Computed values

compound  symmetry  system  theory  remark  result
MnPt2Zn2Al2  R-3m  (01-15) surface  r2SCAN meta-GGA  on (01−15), next to Pt  transition-state energy for splitting H2 in r2SCAN 0.07 eV; energy of H2's fragments side by side in r2SCAN -0.41 eV
C54-TiSi2  -  (111)-oriented surface  r2SCAN meta-GGA  on (111), next to Ti  transition-state energy for splitting H2 in r2SCAN 0.07 eV
BaMnO2  P3_121  (01-12)-oriented surface  r2SCAN meta-GGA  on (01−12), next to Ba and Mn, at a higher saddle than the lowest, with the bond at 1.92 Å  transition-state energy for splitting H2 in r2SCAN 0.84 eV
Ni2Al2Si  P-3m1  (11-20)-oriented surface  r2SCAN meta-GGA  on (11−20), next to Ni  transition-state energy for splitting H2 in r2SCAN 0.08 eV; energy of H2's fragments side by side in r2SCAN -0.55 eV